DFT results

detailed balance with unit sticking on RPBE//rev-vdW-DF2 run on CH3 adsorbed on the Ir(100) surface (remark: the same calculation in rev-vdW-DF2 missed its lab check on binding energies) finished: desorption rate constant at 200 °C, log10(k/s⁻¹) = -1.0, desorption rate constant at 300 °C, log10(k/s⁻¹) = 2.0, desorption rate constant at 400 °C, log10(k/s⁻¹) = 4.2
detailed balance with unit sticking on optB88-vdW//rev-vdW-DF2 run on Al(Me-amd)(C2H5)2 adsorbed on Al-terminated NiAl(100), Me-amd: N,N'-dimethylacetamidinate (remark: the same calculation in rev-vdW-DF2 missed its lab check on binding energies; a bond is so stretched that an adsorbate may be little more than its pieces) finished: desorption rate constant at 200 °C, log10(k/s⁻¹) = -12.4, desorption rate constant at 300 °C, log10(k/s⁻¹) = -6.2, desorption rate constant at 400 °C, log10(k/s⁻¹) = -2.0
detailed balance with unit sticking on optB88-vdW//rev-vdW-DF2 run on adsorbed 1,3-C6H8 (cyclohexadiene) on Rh(100), chd: 1,3-cyclohexadiene (remark: the same calculation in rev-vdW-DF2 missed its lab check on binding energies) finished: desorption rate constant at 200 °C, log10(k/s⁻¹) = -9.4, desorption rate constant at 300 °C, log10(k/s⁻¹) = -4.6, desorption rate constant at 400 °C, log10(k/s⁻¹) = -1.3
detailed balance with unit sticking on RPBE//rev-vdW-DF2 run on Al/Ru-terminated RuAl(110) with adsorbed Al(CH3)F2 (remark: the same calculation in rev-vdW-DF2 missed its lab check on binding energies) finished: desorption rate constant at 200 °C, log10(k/s⁻¹) = 9.6, desorption rate constant at 300 °C, log10(k/s⁻¹) = 11.0, desorption rate constant at 400 °C, log10(k/s⁻¹) = 11.9
detailed balance with unit sticking on optB88-vdW//rev-vdW-DF2 run on Hf(N(CH3)2)3Cp adsorbed on Hf/N-terminated HfN(100) (remark: the same calculation in rev-vdW-DF2 missed its lab check on binding energies; some starts fell apart, so it may be short-lived) finished: desorption rate constant at 200 °C, log10(k/s⁻¹) = -4.7, desorption rate constant at 300 °C, log10(k/s⁻¹) = 0.0, desorption rate constant at 400 °C, log10(k/s⁻¹) = 3.3
detailed balance with unit sticking on rev-vdW-DF2 run on Al/Rh-terminated RhAl(110) with adsorbed Al(C2H5)2Cl (remark: this method missed its lab check on binding energies) finished: desorption rate constant at 200 °C, log10(k/s⁻¹) = -0.1